Simulation summary

- Li2SnWS6 (R3): PBEsol calculated bandgap energy 0.53 eV
- BaAg2S2 (P-3m1): PBE0 calculated bandgap energy 2.73 eV
- Na2ZnSi2O6 (Fdd2), +2.25% uniaxial strain along [010]: PBE calculated bandgap energy 3.83 eV
- ZnSc2S4, 2D form: LDA calculated bandgap energy 0.00 eV
- thallium phosphide, 2D form: HSEsol calculated bandgap energy 0.00 eV
- pyrite iron diselenide: PBE calculated bandgap energy 0.00 eV; vs observed: FeSe2 (Pnnm): band gap = 0.9 eV
- VH2 (I4/mmm), on the lattice of CrH2: PBE calculated bandgap energy 0.00 eV
- CuAlGeSe4 (I-4): PBEsol calculated bandgap energy 0.95 eV; vs observed: CuAlGeSe4 (tetragonal): band gap = 2.25 eV